Simulation summary

When a Sn atom (bonded to 4 N, and to 2 Cu of the surface) of intact adsorbed Sn(NMe2)4 on bare Cu(111) slab (surface coverage 0.67 nm⁻²) is calculated with r²SCAN ΔSCF on r²SCAN+rVV10 geometries (remark: its lab check passed, but had no case like this; partly dissociated, with a bond stretched by over 18%; its calibration, in a metal, may not carry over; at best metastable, as a reacted form is lower), the core-level Sn 3d5/2 binding energy (from the Fermi level, calibrated to one measured line) is 485.09 eV.
When a Sn atom (in C6H18N3Sn; bonded to 3 N, and to 2 Al of the surface) of reacted Sn(NMe2)4 (split into C6H18N3Sn (on Al) and C2H6N (on Al)) on bare Al(111) slab (surface coverage 0.91 nm⁻²) is calculated with RPBE ΔSCF on r²SCAN+rVV10 geometries (remark: its lab check passed, but had no case like this; its calibration, in a metal, may not carry over; other products may be lower), the core-level Sn 3d5/2 binding energy (from the Fermi level, calibrated to one measured line) is 484.97 eV.
When a Sn atom (bonded to 4 N, and to O of the surface) of intact adsorbed Sn(NMe2)4 on dried amorphous SiO₂ surface with strained, exposed Si and a free OH density of 1.4 nm⁻² (surface coverage 0.69 nm⁻²) is calculated with HSE06 ΔSCF on r²SCAN+rVV10 geometries (remark: its lab check passed, but had no case like this; one small patch, and a learned potential made the glass; the surface is metastable, as it has a lower form; its calibration, in a metal, may not carry over), the core-level Sn 3d5/2 binding energy (from the vacuum level of the adsorbate-free surface, calibrated to one measured line) is 493.03 eV.
We ran PBEsol ΔSCF on HSE06 geometries on an added Sn atom (bonded to 4 O at 2.09 to 2.44 Å; 6.7 Å into the amorphous InGaZn4O7 from the interface) at Sn on Zn's site with added H (charge +1; 6.2 Å into the amorphous InGaZn4O7 from the interface) in a stack of a-Al₂O₃/a-InGaZn₄O₇ stack (remark: atoms' shifts narrowly missed their lab check; one small model of the interface; includes a wider rearrangement of the stack) and found that its core-level Sn 3d5/2 binding energy (from the valence band maximum of amorphous InGaZn4O7, calibrated to one measured line) is 484.85 eV.
We ran PBEsol ΔSCF on r²SCAN+rVV10 geometries on a Sn atom (in C6H18N3Sn; bonded to 3 N, and to Ge of the surface) of reacted Sn(NMe2)4 (split into C6H18N3Sn (on Ge and Si) and C2H6N (on Si)) on clean p(2×2)-reconstructed Si₀.₅Ge₀.₅(100) surface with asymmetric dimers (surface coverage 0.82 nm⁻²) (remark: its lab check passed, but had no case like this; one random arrangement of the alloy; its calibration, in a metal, may not carry over; other products may be lower) and found that its core-level Sn 3d5/2 binding energy (from the vacuum level of the adsorbate-free surface, calibrated to one measured line) is 491.03 eV.
We ran HSE06 ΔSCF on r²SCAN+rVV10 geometries on a surface Sn atom (bonded to 5 O, and to O of the adsorbate; 1.5 Å below the adsorbate-free surface's top heavy atom; one of 2 alike) beside reacted hexafluoroacetylacetone (enol) (split into C5HF6O2 (on Sn) and H (on O)) on pristine (110) facet of rutile-type SnO₂ (surface coverage 0.78 nm⁻²) (remark: its lab check passed, but had no case like this; its calibration, in a metal, may not carry over; other products may be lower) and found that its core-level Sn 3d5/2 binding energy (from the vacuum level of the adsorbate-free surface, calibrated to one measured line) is 493.51 eV.